HSE predicts that TaNb3Al12 (P2/m) has a D(E) averaged from about 0.4 eV below to about 0.4 eV above EF of 0.125 states/eV per atom.
r²SCAN predicts that a Pt(Ni) center in ordered Hf₀.₅Ti₀.₅Ni₂ (F4̄3m) (1 in 16) has a D(E) averaged from about 0.4 eV below to about 0.4 eV above EF of 0.948 states/eV per atom.
HISS predicts that AuRbCsP (Ama2) has a calculated bandgap of 1.67 eV.
rev-vdW-DF2 predicts that a sheet of ordered InTe₀.₅Se₀.₅ (P3̄m1) (2 layers) has a cleavage energy of 0.24 J m⁻².
HISS+SOC gives the InZnNO(010) surface (Pmc2₁) (5.8 Å film) (remark: doubtful: the cells may differ in a second way, such as a distortion that only some of them made, so their differences needn't come from the stated change) an EA of 3.68 eV.
HSE gives BiSr₃O₆ (R3̄) a D(E) averaged from about 0.4 eV below to about 0.4 eV above EF of 0.870 states/eV per atom.
vdW-DF3-opt2 gives the GaCuAu₄(010) surface (Cmmm) (10.9 Å film) (remark: doubtful: it includes the strain energy of another functional's geometry) a surface energy σ of 1.04 J m⁻².
r²SCAN gives a Ge(Cu) center (site 2 of 2) in Cu₃SbS₄ (Pmn2₁) (1 in 12) a ΔE_sub of 0.64 eV.
HSE gives CoW₄Ta₅ (P4/mmm) a D(E) averaged from about 0.4 eV below to about 0.4 eV above EF of 0.547 states/eV per atom.
r²SCAN gives an Ir(Pt) center in Pd₃Pt (P6̄m2) (1 in 9) a ΔE_sub of 0.43 eV.
GGA-PBEsol predicts that Ag₈Cr (I4/mmm) has a bulk elastic modulus of 117 GPa.
GGA-PBEsol gives Ni₃Ru₃CuMo (Pmm2) a volume per atom of 12.4 Å³/atom.
MS0 predicts that a Sn(Zn) center in wolframite-type WZnO₄ (1 in 4) (remark: doubtful: it includes the strain energy of another functional's geometry) has a ΔE_sub of 1.53 eV.
HISS gives Sn₃Pd₂ (P6₃/mmc) a calculated bandgap of 0.00 eV.
vdW-DF3-opt2 predicts that the AlCa₂Sr(110) surface (P4/mmm) (5.3 Å film) has a work function Φ of 2.98 eV.
PET-OMat-S (machine-learned potential) gives Al₂Co₃Mg (P4/mmm) a C44 of 114.0 GPa, a Poisson's ratio (Hill) of 0.222, a polycrystalline P-wave velocity of 6.795 km s⁻¹, a transverse elastic wave velocity in the polycrystal of 4.064 km s⁻¹ and a Debye temperature ΘD from the average sound velocity of 580.4 K.